Simulation summary

| crystal | case | functional | remark | reaction energy for Al doping from corundum with monoclinic HfO$_{2}$ as the by-product [eV per Al] |
|---|---|---|---|---|
| free-standing HfO$_{2}$ slab (parent phase: tetragonal P42/nmc, orientation: (101), cation layers: 6) | Al in the cation layer nearest the surface, 2 Al-for-Hf substitution and 1 missing O per 45 Å² cell, nothing adsorbed, axes of the 3.6 × 3.6 × 5.2 Å cell | one-shot HSE06 on r2SCAN+rVV10 orbitals and geometries | not checked against measurements; the doped film is only metastable | 0.345 |